| Crystal | Space group | System | Theory | Remark | Result |
|---|---|---|---|---|---|
| theta-alumina | C2/m | Al vacancy defect paired with a N-for-O substitution, charge -1, spin 1/2, on the Al site with 4 O at a mean 1.77 Å and the O site with 3 Al at a mean 1.79 Å, about C1 symmetry, nucleus: O with 3 Al at 1.76 to 1.89 Å, 3.12 Å from the atom with the most spin | r²SCAN on HSE06 geometries | this charge is never the stable one | ¹⁷O quadrupole coupling constant 2.55 MHz; Voronoi spin population of the atom 0.016 electrons |
| monoclinic hafnium oxide | P2_1/c | F-for-O substitution paired with a Ba-for-Hf substitution, charge 0, spin 1/2, on the O site with 3 Hf at a mean 2.08 Å, about C1 symmetry, nucleus: O with 3 Hf at 2.00 to 2.88 Å, 1 O at 2.04 Å and 1 Ba at 2.45 Å, 2.04 Å from the atom with the most spin | r²SCAN on HSE06 geometries | this charge is never the stable one | ¹⁷O quadrupole coupling constant -6.01 MHz; Voronoi spin population of the atom 0.420 electrons |
| ordered Hf0.5Zr0.5O2 | Pc | W-for-Hf substitution paired with a Mg-for-Hf substitution, polar orthorhombic phase, Hf and Zr in alternate (001) planes, charge -1, spin 1/2, about C1 symmetry, nucleus: O with 1 W at 1.92 Å and 2 Zr at 2.11 to 2.19 Å, 1.92 Å from the atom with the most spin | PBEsol on HSE06 geometries | the sign means little, as η is near 1 | ¹⁷O quadrupole coupling constant 2.29 MHz |